DFT results

a-SiO2 terminated by OH at an areal density of 4.1 nm⁻², band of the O-H stretch of hydrogen-bonded OH bonded to Si (the higher in wavenumber of 2 such; one mode per cell) at the reacting site before the step O-H* + SiMe3(NMe2) → O-SiMe2(NMe2)* + CH4, lateral cell size 1.5 nm² by r2SCAN+rVV10 (remark: such values missed their lab check in r2SCAN+rVV10; one small patch, and a learned potential made the glass) → harmonic wavenumber 3604 cm-1, harmonic wavenumber with D in place of H 2624 cm-1
clean Si(001)-2×1, band of the bend of SiH bonded to three Si (2 modes per cell) at the reacting site after the step Ge2H6(g) → Ge2H5* + H* (at neighbouring atoms of two dimers in one row (bare Si and bare Si)), 2.4 nm² cell by DFT-PBEsol (remark: the product may have lower forms) → harmonic wavenumber (intensity-weighted mean) 589 cm-1
β-Si3N4(0001) covered with NH2 (6.0 nm⁻²) and NH (6.0 nm⁻²), band of the antisymmetric C-H stretch of CH3 bonded to N (the lower in wavenumber of 2 such; 3 modes per cell) at the reacting site after the step N-H* + Hf(NMe2)4 → N-Hf(NMe2)3* + HNMe2, lateral cell size 1.5 nm² by DFT-PBEsol (remark: such values missed their lab check in r2SCAN+rVV10; the product may have lower forms) → harmonic wavenumber (intensity-weighted mean) 2865 cm-1